Q: What does r2SCAN on r2SCAN+rVV10 geometries give for a C atom (in a molecule with no bond to the surface; bonded to 3 H and Si; one of 2 alike) of intact adsorbed SiMe2Cl2 on SiO2 (amorphous, 4.1 surface OH per nm²) (surface coverage 0.69 nm⁻²) (remark: one small patch, and a learned potential made the glass; the surface is metastable, as it has a lower form)?
A: The ground-state Bader charge of C is -0.84 e, the QTAIM charge of C in the presence of the core hole, including the hole's charge is -1.40 e and the increase in the adsorbate's Bader electron population with the core hole (an overestimate of the charge transfer) is 0.05.

Task: estimate the r2SCAN on r2SCAN+rVV10 geometries result for a C atom (bonded to 2 H and 2 C; one of 2 alike) of intact adsorbed Ru(EtCp)2 on clean (001)-oriented monoclinic HfO2 surface (surface coverage 0.95 nm⁻²) (remark: the surface is metastable, as it has a lower form; partly dissociated, with a bond stretched by over 18%; a bond of the surface opens).
Answer: ground-state Bader charge of C 0.12 e, QTAIM charge of C in the presence of the core hole, including the hole's charge -1.08 e, increase in the adsorbate's Bader electron population with the core hole (an overestimate of the charge transfer) 0.15 and max–min spread in initial-state C 1s chemical shifts among like atoms 0.34 eV